V₂Rh₉Ir (P4/mmm, No. 123) by r2SCAN => colour CIELAB (L*) 90, colour CIELAB (a*) -1, colour CIELAB (b*) 0.00, colour CIELAB (C*) 1
Zr₂Fe₃Co (R3̄m, No. 166) by r2SCAN => colour CIELAB (L*) 80, colour CIELAB (a*) -2, colour CIELAB (b*) 5, colour CIELAB (C*) 5
NiCu₂Al₆ (Immm, No. 71) by r2SCAN => colour CIELAB (L*) 65, colour CIELAB (a*) 36, colour CIELAB (b*) -16, colour CIELAB (C*) 40
Zr₆AgZn₅ (Immm, No. 71) by r2SCAN => colour CIELAB (L*) 79, colour CIELAB (a*) -1, colour CIELAB (b*) 3, colour CIELAB (C*) 3
ScCuAuGa (F-43m) by r2SCAN => colour CIELAB (L*) 82, colour CIELAB (a*) 2, colour CIELAB (b*) 14, colour CIELAB (C*) 14
ScPdSn (P6̄2m, No. 189) by r2SCAN => colour CIELAB (L*) 77, colour CIELAB (a*) -4, colour CIELAB (b*) 2, colour CIELAB (C*) 4
WCr (Pm3̄m, No. 221) by r2SCAN => colour CIELAB (L*) 81, colour CIELAB (a*) -1, colour CIELAB (b*) -1, colour CIELAB (C*) 1
YAuP₂ (P4/nmm, No. 129) by r2SCAN => colour CIELAB (L*) 74, colour CIELAB (a*) 2, colour CIELAB (b*) 4, colour CIELAB (C*) 5
Zr₄Cu₂S (C2/m, No. 12) by r2SCAN => colour CIELAB (L*) 76, colour CIELAB (a*) 1, colour CIELAB (b*) 7, colour CIELAB (C*) 7
Sr3PtGa3Ge2 (P-62m) by r2SCAN => colour CIELAB (L*) 80, colour CIELAB (a*) -1, colour CIELAB (b*) 7, colour CIELAB (C*) 7
Zr₄Al₂CN (P3̄m1, No. 164) by r2SCAN => colour CIELAB (L*) 75, colour CIELAB (a*) 0.00, colour CIELAB (b*) -2, colour CIELAB (C*) 2
DyRhGe₂ (Immm, No. 71) by r2SCAN => colour CIELAB (L*) 74, colour CIELAB (a*) 0.00, colour CIELAB (b*) 0.00, colour CIELAB (C*) 0.00